AuLaSr in Cmcm by r2SCAN meta-GGA → electronic density of states at the Fermi level N(EF) 0.93 per eV per atom
Ce4ZrO10 in R-3m by r2SCAN shifted to the HSE06 gap → long-wavelength refractive index 2.37, high-frequency dielectric constant 5.62, index of refraction n for 589 nm light 2.49, birefringence in the long-wavelength limit 0.018, birefringence (λ = 589 nm) 0.026, Abbe's number 14
V₂ZrBaO₈ in C2/m by r2SCAN meta-GGA → hole effective mass along the b axis 1.4 mₑ, effective mass of holes at an angle of 6° to [101̄] 3.5 mₑ, effective mass of holes at an angle of 14° to [101] 11 mₑ
Hf₃USe₈ in C2/m by r2SCAN+rVV10 → ⟨q_Bader⟩(U) 1.94 e, ⟨q_Bader⟩(Hf) 2.08 e, ⟨q_Bader⟩(Se) -1.02 e